{"compound": "monoclinic Ga₂O₃", "system": "Se substitutional on O (Se_O), charge +3, spin 1/2, on the O site with 3 Ga at a mean 1.91 Å, about C1 symmetry, nucleus: Ga with 5 O at 1.89 to 2.03 Å and 1 Se at 2.63 Å, 2.63 Å from the atom with the most spin", "method": "r²SCAN on HSE06 geometries", "remark": "this charge is never the stable one", "quadrupole coupling eQVzz/h of ⁶⁹Ga [MHz]": -10.3, "net spin on the atom (in its Voronoi cell) [electrons]": 0.023}
{"compound": "wurtzite GaN", "space_group": "P6₃mc", "system": "Zn substitutional on Ga adjacent to a Fe substitutional on Ga (Zn_Ga–Fe_Ga), charge -1, spin 5/2, about Cs symmetry, nucleus: Ga with 4 N at 1.94 to 1.95 Å, 3.19 Å from the atom with the most spin", "method": "r²SCAN on HSE06 geometries", "quadrupole coupling eQVzz/h of ⁶⁹Ga [MHz]": -1.96, "net spin on the atom (in its Voronoi cell) [electrons]": 0.009}